r²SCAN+rVV10 gives Ni-doped polar orthorhombic Hf0.5Zr0.5O2 (Pca2₁) with Ni on 6.25% of cation sites and charge-compensating vacancies on 3.12% of O sites (fully relaxed, one Hf15Zr15Ni2O62 SQS, uniform switching through the tetragonal P4_2/nmc structure) (remark: the tetragonal structure is distorted) a transition-state volume per cation of 33.47 Å3 and a calculated band-gap energy (at the transition state) of 2.50 eV. r²SCAN+rVV10 gives calcium-doped wurtzite ZnS (16.7% of cation sites) (fully relaxed, single Zn40Ca8S48 SQS) a unit-cell volume per cation site of 41.66 Å3, a c/a of 1.599 and an average internal cell parameter u, in units of c of 0.3812. r²SCAN+rVV10 predicts that polar orthorhombic (Pca21) ZrO2 with Se on 1.56% of the anion sites (fully relaxed Zr32O63Se supercell) has a unit-cell volume per cation site of 34.29 Å3 and an average anion off-centering along the polar direction, relative to the fluorite sites of 0.306 Å. r²SCAN+rVV10 gives Hf0.5Zr0.5O2 (polar orthorhombic, Pca2_1) co-doped with Y on 6.25% and Ge on 3.12% of cation sites, with charge-compensating vacancies on 1.56% of the O sublattice (fully relaxed, one Zr15Hf14Y2GeO63 SQS, uniform switching through the tetragonal P4_2/nmc structure) a transition-state volume per cation of 33.77 Å3 and a calculated band-gap energy (at the transition state) of 4.10 eV. r²SCAN+rVV10 gives Sc/Ta co-substituted Pca2₁ ZrO2 (Sc on 3.12% of cation sites, Ta on 3.12% of cation sites) (mechanically free, single SQS configuration Zr30ScTaO64, uniform polarization flip, spacer layers turn polar and polar layers turn into spacers) (remark: another path to the same state is lower) a transition-state volume per cation of 36.24 Å3 and a calculated band-gap energy (at the transition state) of 4.70 eV. r²SCAN+rVV10 predicts that wurtzite AlN with Sc on 33.3% of the cation sites ((0001) film at -1% biaxial strain, one quasi-random Al32Sc16N48 cell, uniform polarization reversal through the layered hexagonal structure) has a transition-state volume per cation of 20.45 Å3, an axial ratio c/a of the saddle-point configuration of 1.403 and a calculated band-gap energy (at the transition state) of 1.73 eV. r²SCAN+rVV10 predicts that scandium-doped wurtzite AlN (50% of cation sites) (fully relaxed, single Al24Sc24N48 SQS) has a unit-cell volume per cation site of 23.89 Å3, a c/a of 1.423 and an average internal cell parameter u, in units of c of 0.4208. r²SCAN+rVV10 gives layered hexagonal Al0.67Sc0.33N doped with 2.08 cat% Gd, held flat (fully relaxed, single Al31Sc16GdN48 SQS) a unit-cell volume per cation site of 22.12 Å3 and a c/a of 1.248.